Crystal; Space group; System; Theory; Remark; Surface energy [J/m2]
rhombohedral KUF6 (11-20) surface; R-3; 7.7 Å thick film; LDA+U; doubtful: it includes the strain energy of another functional's geometry; 0.1
MgFeRhPt; F-43m; (110) surface, 8.6 Å film; r2SCAN meta-GGA; -; 1.7